Computed values

Within r²SCAN+D4, Zn2SiO4 (space group #36) is found to have an E_form of -2.08 eV atom⁻¹. As measured, Zn2SiO4 (R-3) has a formation enthalpy of -1636.7 kJ/mol, or -2.4233 eV/atom (298 K).

Within WC, CaMoB4 (space group #191) is found to have an E_form of -0.41 eV atom⁻¹.

Within GGA-PBEsol, LiSr2AgAs2 (space group #187) is found to have an E_form of -0.92 eV atom⁻¹.

Ba2Cd2Au4ZnAg (space group C222) was studied in HSE, where its E_form equals -0.47 eV atom⁻¹.

Within PET-OMAD-S (machine-learned potential), Cs2Li2SeTe (space group #99) is found to have an E_form of -1.14 eV atom⁻¹.

ZrHfRu (space group I4mm) was studied in PET-OMat-S (machine-learned potential), where its E_form equals -0.44 eV atom⁻¹.

Within AM05, PdZnSb2 (space group P-3m1) is found to have an E_form of -0.26 eV atom⁻¹.

Within r²SCAN, NaNbO2 (space group P63/mmc) is found to have an E_form of -2.52 eV atom⁻¹.